Computed values

YO (Fddd) / r2SCAN / −ε′/ε″ (633 nm) 0.27 / solar energy absorption of an opaque layer 60 % / T_vis of a 10 nm film 68 % / hyperbolic spectral bandwidth Δ(ħω) 0.00 eV / mean interband ε″ (800–2500 nm) 17
PdSr (Pnma, No. 62) / r2SCAN / −ε′/ε″ (633 nm) 0.12 / solar energy absorption of an opaque layer 48 % / T_vis of a 10 nm film 41 % / hyperbolic spectral bandwidth Δ(ħω) 0.00 eV / mean interband ε″ (800–2500 nm) 32